Q: What does r2SCAN give for NaLiSe2 (P63/mmc)?
A: The calculated density is 3.499 g/cm3, the mean nearest-neighbour (NN) spacing is 2.681 angstrom, the lattice parameter a is 4.487 angstrom, the c lattice constant is 10.23 angstrom and the average distance from the Se site to its first coordination shell is 2.472 angstrom.

Task: estimate the PBE+SOC result for Ge2NbSi2W (Cm) ((001)-plane biaxial strain: +1%).
Answer: D(E) averaged from about 0.2 eV below to about 0.2 eV above EF 0.268 states/eV per atom

Q: What does PBEsol give for CoFe2Ni (P4/mmm)?
A: The net magnetic moment μ is 1.60 Bohr magnetons per atom.

Q: What does PBE give for Ca2F6Sr (I4/mmm) ((001)-plane biaxial strain: +1%)?
A: The volume is 15.1 Å³ per atom.

Q: What does PBEsol give for Ba2Hf7Se16 (R-3)?
A: The effective mass of electrons is 0.94 m0.

Task: estimate the SevenNet-l3i5 (machine-learned potential) result for ordered Sn1.5GeSi0.5N4 (Pm).
Answer: volume 14.3 Å³ per atom

Q: What does r2SCAN give for RuTa2W (P4/mmm) (+3% strain applied along the [110] axis)?
A: The volume is 16.4 Å³ per atom.

In experiments on AlO3Y (orthorhombic perovskite, Pnma) at ambient pressure, the density is 5.35 g/cm³.
Q: What does PBEsol give for AlO3Y (P3m1) (at 6 GPa)?
A: The lattice parameter a is 3.303 angstrom, the c lattice constant is 5.883 angstrom, the calculated density is 4.896 g/cm3, the mean nearest-neighbour (NN) spacing is 1.971 angstrom, the shortest Y nearest-neighbour distance is 2.182 angstrom and the longest Y–X distance (X = first-shell neighbor) is 2.233 angstrom.